amorphous In-Ga oxide (In:Ga = 3:1), O atom (bonded to 4 In at 2.17 to 2.25 Å), defect-free, quenched sample 7 | LAK on r²SCAN geometries (remark: such values missed their lab check; a learned potential made the glass; the sign means little, as η is near 1) | ¹⁷O quadrupole coupling constant (C_Q) -1.38 MHz
amorphous In-Ga-O with In:Ga = 1:5, O atom (bonded to 1 In and 2 Ga at 1.83 to 2.30 Å), defect-free, quenched sample 8 | LAK on r²SCAN geometries (remark: such values missed their lab check; a learned potential made the glass) | ¹⁷O quadrupole coupling constant (C_Q) 6.06 MHz